DFT results

- amorphous SiO₂ surface bearing 4.1 OH per square nanometre, etch step (*O)SiF3 + HF(g) + HF(g) → *OH + HF(g) + SiF4(g) (HF breaking the last Si-O back bond, with a second HF as the proton's relay; once the site has reacted with 1 HF), Si site, starting bonds (Å): F 1.56, F 1.57, F 1.57, O 1.59, cell 1.45 nm²: RPBE//r2SCAN+rVV10 (remark: r2SCAN+rVV10 missed its lab check on barriers; one patch of a glass that a learned potential made; one site of one small amorphous model; the surface is metastable, as it has a lower form) activation energy Ea, referenced to the adsorbed state 1.60 eV, ETS relative to the separated reactants 0.81 eV, reverse barrier height referenced to the adsorbed products 1.33 eV
- Si(111), with one OH on each top Si atom, reaction O-H* + MoO2Cl2 → O-MoO2Cl* + HCl (first ligand exchange), 1.15 nm² slab cell: r2SCAN+rVV10 (remark: this method missed its lab check on barriers) Ea (relative to the adsorbed state) 0.86 eV, TS energy vs. separated reactants -0.10 eV, Eb,rev referenced to the adsorbed products 0.66 eV, overall barrier height, largest energy difference between any state and a later, higher one, counting desorption 0.86 eV